Calculated properties

Calculations on an O atom (in C2H4O2; bonded to H and C) of reacted acetic acid (inserted into a surface Si-Si bond) on bare Si(111) reconstructed 2×2 with adatoms and rest atoms (coverage 0.65 per nm²) with PBEsol ΔSCF on r2SCAN+rVV10 geometries (remark: the real surface's full reconstruction is left out; other products may be lower) yield an O 1s binding energy (referenced to the vacuum level of the adsorbate-free surface, calibrated to one measured line) of 536.71 eV.
Calculations on an O atom (in C6H19N3OTa; bonded to H and Ta, and to Hf of the surface; donating an H bond to O) of the adsorbed product of the step O-Ta(NMe2)4* + H2O → O-Ta(NMe2)3(OH)* + HNMe2 (earlier: Ta(NMe2)5 binds at O-H and loses NMe2 as HNMe2) on hydroxylated monoclinic HfO2(-111) surface (2.3 terminal OH/nm², 2.3 bridging OH/nm²) (coverage 0.76 per nm²) with HSE06 ΔSCF on r2SCAN+rVV10 geometries (remark: its lab check passed, but had no case like this; the product may have lower forms) yield an O 1s binding energy (referenced to the vacuum level of the adsorbate-free surface, calibrated to one measured line) of 536.47 eV and a XPS chemical shift of O 1s from the substrate component of 1.27 eV.
Calculations on an O atom (bonded to 4 Al at 1.83 to 2.09 Å; 4.0 Å from the defect's centre; 3.8 Å into the amorphous Al2O3 from the electrode's outer plane) at an O vacancy (3.8 Å into the amorphous Al2O3 from the electrode's outer plane) in a stack of W(110)/a-Al2O3/W(110) MIM structure with 6.2 added oxygen atoms per nm² with r2SCAN ΔSCF (remark: atoms' shifts narrowly missed their lab check; one small model of the interface; the stack has a lower, rebuilt form; includes a wider rearrangement of the stack; a lower structure may be missing; the oxide's binding energies are probably too high) yield a Fermi-level-referenced O 1s binding energy (calibrated with one measured line) of 532.62 eV.
With PBEsol ΔSCF on r2SCAN+rVV10 geometries, we obtain for an O atom (bonded to C, and to Co of the surface; one of 2 alike) of intact adsorbed tricarbonyl(1,3-cyclohexadiene)ruthenium on clean Co(0001) (coverage 1.19 per nm²) (remark: its lab check passed, but had no case like this) an O 1s core-level binding energy relative to EF (calibrated against one experimental peak) of 530.93 eV.
With r2SCAN ΔSCF on r2SCAN+rVV10 geometries, we obtain for a surface O atom (bonded to 2 H and In; donating an H bond to Cl, donating an H bond to O; 0.6 Å above the adsorbate-free surface's top heavy atom) beside reacted HCl (split into Cl (on In) and H (on O)) on bixbyite-phase In2O3(111) after hydroxylation, with 3.4 OH/nm² in bridging positions (coverage 0.56 per nm²) (remark: its lab check passed, but had no case like this; other products may be lower) an O 1s binding energy (referenced to the vacuum level of the adsorbate-free surface, calibrated to one measured line) of 537.79 eV, a XPS chemical shift of O 1s from the substrate component of 3.92 eV, an initial-state component of the O 1s binding energy shift with respect to the substrate line of 1.87 eV and a relaxation contribution to the O 1s chemical shift with respect to the substrate peak of 2.05 eV.
Calculations on a surface O atom (bonded to 3 Zr, and to Hf of the adsorbate; 0.8 Å below the adsorbate-free surface's top heavy atom) beside the adsorbed product of the step Hf(NMe2)3* → Hf(NMe2)2* + NMe2* (earlier: Hf(NMe2)4 dissociates at its bond to NMe2) on clean monoclinic ZrO2(-111) slab (coverage 0.75 per nm²) with HSE06 ΔSCF on r2SCAN+rVV10 geometries (remark: its lab check passed, but had no case like this; the product may have lower forms) yield an O 1s binding energy (referenced to the vacuum level of the adsorbate-free surface, calibrated to one measured line) of 535.61 eV and a XPS chemical shift of O 1s from the substrate component of 0.43 eV.
Calculations on a surface O atom (bonded to 4 La; 0.8 Å below the adsorbate-free surface's top heavy atom) beside intact adsorbed HfCl4 on bare hexagonal La2O3(0001) surface (coverage 0.83 per nm²) with PBEsol ΔSCF on r2SCAN+rVV10 geometries (remark: its lab check passed, but had no case like this; a little less sure, as it converged slowly) yield an O 1s binding energy (referenced to the vacuum level of the adsorbate-free surface, calibrated to one measured line) of 533.32 eV.
With r2SCAN ΔSCF on r2SCAN+rVV10 geometries, we obtain for a surface O atom (bonded to Ga, and to Ti of the adsorbate; 0.4 Å below the adsorbate-free surface's top heavy atom) beside the adsorbed product of the step O-TiCl3* + H2O → O-TiCl2(OH)* + HCl (earlier: TiCl4 binds at O-H and loses Cl as HCl) on non-crystalline InGaZnO4 carrying 6.9 OH per nm² of surface (coverage 0.86 per nm²) (remark: its lab check passed, but had no case like this; one small patch, and a learned potential made the glass; the surface is metastable, as it has a lower form; the product may have lower forms) an O 1s binding energy (referenced to the vacuum level of the adsorbate-free surface, calibrated to one measured line) of 535.74 eV, a XPS chemical shift of O 1s from the substrate component of 1.19 eV, an initial-state component of the O 1s binding energy shift with respect to the substrate line of 0.93 eV and a relaxation contribution to the O 1s chemical shift with respect to the substrate peak of 0.26 eV.
Calculations on a surface O atom (bonded to 2 Ga, and to Si of the adsorbate; 0.9 Å above the adsorbate-free surface's top heavy atom) beside reacted SiHMe3 (split into C3H9Si (on O) and H (on Ga)) on pristine (010) facet of β-phase Ga2O3 (coverage 0.73 per nm²) with HSE06 ΔSCF on r2SCAN+rVV10 geometries (remark: its lab check passed, but had no case like this; the surface is metastable, as it has a lower form; other products may be lower) yield an O 1s binding energy (referenced to the vacuum level of the adsorbate-free surface, calibrated to one measured line) of 537.36 eV and a XPS chemical shift of O 1s from the substrate component of 1.07 eV.
With PBEsol ΔSCF on r2SCAN+rVV10 geometries, we obtain for a surface O atom (bonded to 2 Ti, and to Si of the adsorbate; 0.1 Å above the adsorbate-free surface's top heavy atom) beside reacted SiH2Cl2 (split into ClH2Si (on O and Ti) and Cl (on Ti)) on clean anatase TiO2(101) (coverage 0.86 per nm²) (remark: its lab check passed, but had no case like this; other products may be lower) an O 1s binding energy (referenced to the vacuum level of the adsorbate-free surface, calibrated to one measured line) of 536.67 eV and a XPS chemical shift of O 1s from the substrate component of 1.00 eV.
With r2SCAN ΔSCF on r2SCAN+rVV10 geometries, we obtain for an O atom (bonded to C, and to Ru of the surface; accepting an H bond from O) of intact adsorbed 2,2,6,6-tetramethyl-3,5-heptanedione (enol) on clean Ru(0001) (coverage 0.63 per nm²) (remark: its lab check passed, but had no case like this) an O 1s core-level binding energy relative to EF (calibrated against one experimental peak) of 530.51 eV.
With PBEsol ΔSCF on r2SCAN+rVV10 geometries, we obtain for an O atom (in C5O5W; bonded to C; one of 5 alike) of the adsorbed product of the step W(CO)6 → W(CO)5* + CO* on clean Al(111) (coverage 0.91 per nm²) (remark: its lab check passed, but had no case like this; the product may have lower forms) an O 1s core-level binding energy relative to EF (calibrated against one experimental peak) of 532.71 eV.
Calculations on a surface O atom (bonded to 2 Ir, and to C of the adsorbate; 0.4 Å above the adsorbate-free surface's top heavy atom) beside intact adsorbed CpH on Ir(111)-(2×2)-O (θ = 1/4, fcc sites) (coverage 0.98 per nm²) with PBEsol ΔSCF on r2SCAN+rVV10 geometries (remark: its lab check passed, but had no case like this; a bond of the surface opens) yield an O 1s core-level binding energy relative to EF (calibrated against one experimental peak) of 530.70 eV.
Calculations on a surface O atom (bonded to H and Si, and to Hf of the adsorbate; 0.1 Å above the adsorbate-free surface's top heavy atom) beside the adsorbed product of the step O-Hf(NEtMe)3* + HCOOH → O-Hf(NEtMe)2(O2CH)* + HNEtMe (earlier: Hf(NEtMe)4 binds at O-H and loses NEtMe as HNEtMe) on α-cristobalite SiO2(101) with 4.9 single silanols per nm² (coverage 0.61 per nm²) with HSE06 ΔSCF on r2SCAN+rVV10 geometries (remark: its lab check passed, but had no case like this; the product may have lower forms) yield an O 1s binding energy (referenced to the vacuum level of the adsorbate-free surface, calibrated to one measured line) of 539.58 eV and a XPS chemical shift of O 1s from the substrate component of 1.63 eV.
Calculations on an O atom (bonded to H and C, and to Zn of the surface; donating an H bond to O) of intact adsorbed EtOH on fluorinated wurtzite ZnO(10-10), with 11.9 F per nm² (coverage 0.75 per nm²) with r2SCAN ΔSCF on r2SCAN+rVV10 geometries (remark: its lab check passed, but had no case like this; the surface is metastable, as it has a lower form) yield an O 1s binding energy (referenced to the vacuum level of the adsorbate-free surface, calibrated to one measured line) of 538.77 eV, a XPS chemical shift of O 1s from the substrate component of 1.60 eV, an initial-state component of the O 1s binding energy shift with respect to the substrate line of 0.05 eV and a relaxation contribution to the O 1s chemical shift with respect to the substrate peak of 1.55 eV.
With HSE06 ΔSCF on r2SCAN+rVV10 geometries, we obtain for an O atom (bonded to P of the surface) of reacted N2O (split into N2 (with no bond to the surface) and O (on P)) on clean InP(110) surface (coverage 0.68 per nm²) (remark: its lab check passed, but had no case like this; other products may be lower) an O 1s binding energy (referenced to the vacuum level of the adsorbate-free surface, calibrated to one measured line) of 533.87 eV.
With RPBE ΔSCF on r2SCAN+rVV10 geometries, we obtain for an O atom (in C5H7CuO2; bonded to C and Cu) of the adsorbed product of the step Cu(acac)2 → Cu(acac)* + acac* on clean W(110) (coverage 0.88 per nm²) (remark: its lab check passed, but had no case like this; the product may have lower forms) an O 1s core-level binding energy relative to EF (calibrated against one experimental peak) of 531.23 eV.
Calculations on an O atom (in O2; bonded to O, and to Pt of the surface) of reacted O3 (split into O2 (on Pt) and O (on Pt)) on clean Pt(111) (coverage 0.94 per nm²) with RPBE ΔSCF on r2SCAN+rVV10 geometries (remark: other products may be lower) yield an O 1s core-level binding energy relative to EF (calibrated against one experimental peak) of 530.66 eV.
Calculations on a surface O atom (bonded to 2 Al, and to Zn of the adsorbate; 0.1 Å above the adsorbate-free surface's top heavy atom; one of 2 alike) beside reacted ZnEt2 (split into C2H5Zn (on O) and C2H5 (on Al)) on pristine am-Al2O3 surface (coverage 0.90 per nm²) with r2SCAN ΔSCF on r2SCAN+rVV10 geometries (remark: its lab check passed, but had no case like this; one small patch, and a learned potential made the glass; other products may be lower) yield an O 1s binding energy (referenced to the vacuum level of the adsorbate-free surface, calibrated to one measured line) of 536.35 eV, a XPS chemical shift of O 1s from the substrate component of -0.52 eV, an initial-state component of the O 1s binding energy shift with respect to the substrate line of -0.28 eV and a relaxation contribution to the O 1s chemical shift with respect to the substrate peak of -0.24 eV.
Calculations on an O atom (in CO; bonded to C; accepting an H bond from N) of reacted CO (turned into CH2NO (with NH2 from the slab, on Si)) on amorphous Si2N2O with 1.7 NH2, 3.4 OH and 3.4 NH per nm² (coverage 0.85 per nm²) with r2SCAN ΔSCF on r2SCAN+rVV10 geometries (remark: its lab check passed, but had no case like this; one small patch, and a learned potential made the glass; the surface is metastable, as it has a lower form; other products may be lower) yield an O 1s binding energy (referenced to the vacuum level of the adsorbate-free surface, calibrated to one measured line) of 536.20 eV, a XPS chemical shift of O 1s from the substrate component of -0.15 eV, an initial-state component of the O 1s binding energy shift with respect to the substrate line of -0.53 eV and a relaxation contribution to the O 1s chemical shift with respect to the substrate peak of 0.38 eV.